{"compound": "(010) M'-TaYbO₄ surface", "system": "10.7 Å thick", "method": "r²SCAN", "average nearest-neighbor distance [Å]": 1.950, "film thickness measured between the outermost atomic centers [Å]": 9.949, "closest atom–atom distance [Å]": 1.845}
{"compound": "(001) monoclinic In₂AuBa₈ surface", "space_group": "C2/m, No. 12", "system": "7.6 Å thick", "method": "r²SCAN", "average nearest-neighbor distance [Å]": 3.352, "film thickness measured between the outermost atomic centers [Å]": 6.065, "closest atom–atom distance [Å]": 3.095}
{"compound": "(100) tetragonal TaZrScO₆ surface", "space_group": "P4₂nm, No. 102", "system": "9.6 Å thick", "method": "HSE", "average nearest-neighbor distance [Å]": 1.951, "film thickness measured between the outermost atomic centers [Å]": 9.244, "closest atom–atom distance [Å]": 1.852}
{"compound": "Ni₂LiSi", "system": "slab model of the (110) surface, ~10 Å thick, outermost Li replaced by Cd", "method": "GGA-PBEsol", "average nearest-neighbor distance [Å]": 2.359, "thickness d from the bottommost to the topmost atom [Å]": 9.534, "distance from a substituted site to the nearest host atom in the film [Å]": 2.604}
{"compound": "(100) monoclinic Ti₂CoS₄ surface", "space_group": "C2/m, No. 12", "system": "11.0 Å thick", "method": "GGA-PBEsol", "average nearest-neighbor distance [Å]": 2.257, "film thickness measured between the outermost atomic centers [Å]": 10.12, "closest atom–atom distance [Å]": 2.204}
{"compound": "(100) orthorhombic IrY₃ surface", "space_group": "Pnma, No. 62", "system": "7.2 Å thick", "method": "r²SCAN", "average nearest-neighbor distance [Å]": 2.731, "film thickness measured between the outermost atomic centers [Å]": 6.400, "closest atom–atom distance [Å]": 2.602}
{"compound": "MoO₂", "system": "slab model of the (110) surface, ~10 Å thick, outermost O replaced by Se", "method": "GGA-PBEsol", "average nearest-neighbor distance [Å]": 2.024, "thickness d from the bottommost to the topmost atom [Å]": 11.54, "distance from a substituted site to the nearest host atom in the film [Å]": 2.623}
{"compound": "(112̄0) rhombohedral YLiPo₂ surface", "space_group": "R3̄m, No. 166", "system": "13.1 Å thick", "method": "HSE", "average nearest-neighbor distance [Å]": 2.955, "film thickness measured between the outermost atomic centers [Å]": 11.61, "closest atom–atom distance [Å]": 2.868}